First-principles data

With r2SCAN+rVV10, we obtain for a shorted capacitor of wurtzite Al0.67Sc0.33N (0001) between Mo(110) electrodes (8 cation planes thick, ordered alloy with zigzag chains of the rarer cation, bcc Mo strained to fit the film, single domain, with Si in place of all the outermost cations at its top interface, polarized away from the top interface, planes counted from the interface that the polarization points away from) (remark: not checked against measurements; an interface reacted) an average cation Bader charge in cation layer 7 of 2.22 e and an average cation Bader charge in cation layer 8 of 2.04 e.